First-principles data

Formula & Symmetry & Case & experiment & Method & Result \\
\hline
S3Sb2 & R-3m & at a (0001) biaxial strain of +1.5% & - & PBE+D3(BJ) & lattice constant a 3.938 Å; lattice constant c 26.75 Å \\
Ba2N & R-3m & - & a = 4.029, c = 22.425 Å (293 K) & PBEsol & lattice constant a 3.941 Å; lattice constant c 22.48 Å; density 4.758 g/cm³; mean distance to the nearest neighbour 2.717 Å; shortest distance between two atoms 2.717 Å \\